Simulation summary

Mg2Ni3Si Laves phase, neutral Si on the Ni site, 24-site supercell, all Δμ = 0 relative to the elemental phases / PET-OMat-S (machine-learned potential) / formation energy: 0.37 eV
Ba2Pt4Cu5Au (space group Cmmm) / PBEsol / formation energy: -0.29 eV per atom